We ran rSCAN on S substituting for B in Pt3B (P6322) (1 in 6) and found that its D(E) averaged from about 0.4 eV below to about 0.4 eV above E_F is 0.473 states/eV per atom.
When an ultrathin sheet of VPt3S3Se5 (Cm) (1 layer) is calculated with r2SCAN+D3(BJ) (remark: doubtful), the CBM depth below vacuum is 5.16 eV.
We ran r2SCAN+SOC on BaCu2P2 (100) (I4/mmm) (7.9 Å film) (remark: doubtful: it includes the strain energy of another functional's geometry) and found that its surface energy γ is 0.79 J/m².
When Cs3MnO3 (P1) is calculated with optPBE-vdW, the maximum atom-resolved spin moment is 3.261 μB.
When SrHg2InSb (C2/m) is calculated with r²SCAN, the mean atomic volume is 28.4 Å3/atom.
We ran GGA-PBEsol on a thin (010)-oriented layer of Al2Si2O7 (about 12 Å thick (on the ordered crystal's own axes), with Ga for the outermost Al) and found that its average nearest-neighbor distance is 1.676 Å, its out-of-plane distance between the outermost atoms is 11.15 Å and its distance from a substituent to the closest unsubstituted atom of the slab is 1.790 Å.
When ScTi2Co3 (P4/mmm) is calculated with vdW-DF2 (remark: doubtful: it includes the strain energy of another functional's geometry), the E_form is -0.45 eV/atom.
When the Ce_Ti defect in L12 TiPt3 (1 in 8) is calculated with MS1 (remark: doubtful: it includes the strain energy of another functional's geometry), the substitutional energy is 0.81 eV.
When the Ga_Al defect (site 2 of 3) in Ti4TaAl5 (P4/mmm) (1 in 20) is calculated with GGA-PBEsol, the substitutional energy is -0.08 eV.
When a neutral Se vacancy (site 1 of 3) in Hf4ZrSe10 (C2/m) (45-atom cell, from the pure elements) is calculated with MS1 (remark: doubtful: it includes the strain energy of another functional's geometry), the ΔE_f is 2.88 eV.
When PtNi4 (I4/m) is calculated with MACE-MPA-0 (machine-learned potential), the mean atomic volume is 12.0 Å3/atom.
When AlGaS2I2 (Pc) is calculated with HSE06+D3(BJ), the B_0 is 22 GPa.